DFT results

CaPdF<sub>5</sub> in Immm, no. 71 was studied in DFT-LDA (remark: doubtful: it includes the strain energy of another functional's geometry), where its formation energy equals -2.63 eV/atom.
Within r2SCAN+rVV10, NbSn2Te6 in C2/m (remark: doubtful: it includes the strain energy of another functional's geometry) is found to have a formation energy of -0.24 eV/atom.
Within rVV10, C<sub>4</sub>H<sub>12</sub>F<sub>2</sub>CuN<sub>20</sub> in P4nc, no. 104 is found to have a formation energy of -0.11 eV/atom.
NbVNi<sub>6</sub> in P-6m2, no. 187 was studied in HSE06 hybrid DFT (remark: doubtful: it includes the strain energy of another functional's geometry), where its formation energy equals -0.14 eV/atom.
Hg3ZnSe3Te in Pm was studied in r2SCAN meta-GGA, where its formation energy equals -0.35 eV/atom.
Within r2SCAN+D3(BJ), MgSe<sub>2</sub> in P-3m1, no. 164 is found to have a formation energy of -0.52 eV/atom.
PbCd<sub>3</sub>SeTe<sub>3</sub> in R3m, no. 160 was studied in LAK (remark: doubtful: it includes the strain energy of another functional's geometry), where its formation energy equals -0.58 eV/atom.
Within MACE-MPA-0 (machine-learned potential), Fe<sub>4</sub>Pd<sub>4</sub>Ni in I4/mmm, no. 139 is found to have a formation energy of -0.03 eV/atom.
GeSi<sub>6</sub>C<sub>6</sub>Sn in R3m, no. 160 was studied in r2SCAN meta-GGA, where its formation energy equals 0.10 eV/atom.
Ca2BO3F in R-3c was studied in AM05, where its formation energy equals -3.04 eV/atom.
HfCuSn in P6<sub>3</sub>/mmc, no. 194 was studied in RPA@r2SCAN, where its formation energy equals -0.31 eV/atom.
Pb<sub>4</sub>SSe<sub>3</sub> in Cmmm, no. 65 was studied in TM, where its formation energy equals -0.57 eV/atom.
Within r2SCAN+rVV10, Sn<sub>2</sub>HfSSe<sub>5</sub> in P3m1, no. 156 is found to have a formation energy of -0.86 eV/atom.
SrNiSe<sub>3</sub> in P6<sub>3</sub>mc, no. 186 was studied in r2SCAN meta-GGA, where its formation energy equals -0.91 eV/atom.
Within r2SCAN+rVV10, HfTiMoS<sub>6</sub> in R3, no. 146 is found to have a formation energy of -1.37 eV/atom.
Pd3Se4 in Fd-3m was studied in MS2 (remark: doubtful: it includes the strain energy of another functional's geometry), where its formation energy equals -0.28 eV/atom.
Within LAK, Sn<sub>2</sub>WSe<sub>4</sub>Te<sub>2</sub> in P3m1, no. 156 (remark: doubtful: it includes the strain energy of another functional's geometry) is found to have a formation energy of 0.01 eV/atom.
Within r2SCAN meta-GGA, AgHg5Cu in I4mm is found to have a formation energy of 0.13 eV/atom.
Within MACE-MPA-0 (machine-learned potential), SnPb2O4 in Pmc21 is found to have a formation energy of -1.25 eV/atom.
Within DFT-LDA, Cu4CdHgBr8 in Amm2 is found to have a formation energy of -0.65 eV/atom.
SmS2 in Pbcm was studied in rVV10, where its formation energy equals -1.70 eV/atom.
Sc<sub>2</sub>HfPd in P4/mmm, no. 123 was studied in MS2, where its formation energy equals -0.38 eV/atom.
MgIrLi<sub>2</sub> in P4/mmm, no. 123 was studied in DFT (PBEsol), where its formation energy equals 0.00 eV/atom.
Within r2SCAN meta-GGA, TlAgMnSnBr<sub>6</sub> in R3, no. 146 is found to have a formation energy of -0.97 eV/atom.
LiC<sub>2</sub>S<sub>2</sub> in C2/m, no. 12 was studied in r2SCAN meta-GGA, where its formation energy equals -0.18 eV/atom.
AuAgSn<sub>4</sub> in Imma, no. 74 was studied in r2SCAN meta-GGA, where its formation energy equals 0.04 eV/atom.
Hf5Al3 in I4/mcm was studied in GAM, where its formation energy equals -0.31 eV/atom.
Within TPSS, NbVN<sub>2</sub> in Pmm2, no. 25 (remark: doubtful: it includes the strain energy of another functional's geometry) is found to have a formation energy of -1.09 eV/atom.
Sc<sub>6</sub>Bi<sub>4</sub>SeS in C2, no. 5 was studied in r2SCAN meta-GGA, where its formation energy equals -1.16 eV/atom.
Within r2SCAN meta-GGA, MgCeRu<sub>2</sub>P<sub>2</sub> in P-3m1, no. 164 is found to have a formation energy of -0.83 eV/atom.
SrGeF in R-3m, no. 166 was studied in r2SCAN meta-GGA, where its formation energy equals -2.38 eV/atom.
Nb<sub>3</sub>Sb<sub>2</sub> in R-3m, no. 166 was studied in MACE-MPA-0 (machine-learned potential), where its formation energy equals -0.15 eV/atom.